DFT results

Task: estimate the r²SCAN+SOC result for wurtzite magnesium telluride [P6$_{3}$mc, no. 186] (+1.5% (10$\bar{1}$0) biaxial strain).
Answer: computed band gap 2.66 eV
Experiment gives unstrained MgTe (β, wurtzite, P63mc) a band gap of 3.49 eV (direct).

Q: What does PBE give for Ta$_{4}$CN$_{3}$ [Cmmm, no. 65]?
A: The computed band gap is 0.00 eV.